DFT results

We ran PET-MAD corrected by r2SCAN, by classical dynamics on Li₂TeO₄ (space group P2/c) (element: Li, temperature: 600, vacancies: 2) (remark: an upper limit) and found that its base-10 logarithm of the lithium tracer diffusivity D* (or its upper bound) at 600 K and 2% vacancies on the Li sublattice, by MD using a DFT-corrected machine-learning potential is -6.03 cm²/s and its base-10 logarithm of the partial ionic conductivity of lithium at 600 K with 2% of Li sites unoccupied (value or upper bound) is -0.56 log₁₀ of S/cm. When TlAlF₄ (space group I4/mcm) is calculated with HSE06, the calculated direct band gap is 5.41 eV. We ran PBEsol on Zr₃Cu₄Si₄ (space group Immm) and found that its density ρ is 6.62 g/cc and its N(EF) is 0.47 per eV per atom. We ran PBEsol on antiperovskite Ni₃ZnC and found that its atomic volume is 10 Å3/atom. We ran PBE on LaTaN2 (space group P4/nmm) and found that its magnetic moment per atom is 0.0 μ_B/atom. We ran BEEF-vdW on DyZrGa6 (space group Fm-3m) and found that its formation energy from the elements is -0.5 eV/atom. We ran PBE on the (001) CsLaRu₄As₄ surface (space group P4/mmm) (alt. termination) and found that its γ_surf is 0.4 J/m2. We ran HSE06, with the vacuum from r2SCAN+rVV10 on the (0001) TiNF surface (space group R3̄m) and found that its ionization potential from the HSE06 hybrid functional is 7.90 eV and its E_vac − EC (HSE06) is 5.29 eV. When the 3C-SiC NV⁻ colour centre with C+C in side positions, Sn in a back position and strain components of (+2, +0.6, 0)% is calculated with r2SCAN energies of spin-polarised determinants, the singlet energy relative to the triplet is 0.027 eV. We ran r2SCAN+rVV10 on Hf₂Hg (space group I4/mmm) and found that its atomic volume is 21 Å3/atom. We ran r²SCAN on double perovskite Ca₃WO₆ and found that its magnetic moment per atom is 0.0 μ_B/atom. When the +0.5%-strained heterostructure on GaN with the barrier sequence (AlN)_10(GaN)_2, a top contact of NbC and In incorporated in channel plane 5 is calculated with PBEsol (remark: planes in order from the GaN), the areal carrier density is 18.0 10¹²/cm², the barrier height (mean) is 2.01 eV, the smallest out-of-plane buckling of a nitride atomic layer is 0.56 Å, the 2DEG depth is 9.60 Å and the intersubband spacing is 0.854 eV. We ran r2SCAN+U on wurtzite CoO and found that its magnetic moment per atom is 0.0 μ_B/atom. When SrSc₄Au₄ (space group P4/nmm) is calculated with r²SCAN, the formation energy from the elements is -0.8 eV/atom. We ran r2SCAN on Ge with 45% Si, doped with 10^20.55 cm⁻³ Ga, grown at 600 °C with 10^−1 bar of hydrogen, annealed at 300 °C and found that its log10 of the hole concentration in cm⁻³ is 20.55 and its thermodynamic supersaturation is 0.0734 eV. When CaMgSi (space group P63/mmc) is calculated with PBEsol, the density ρ is 2.32 g/cc and the N(EF) is 0.15 per eV per atom.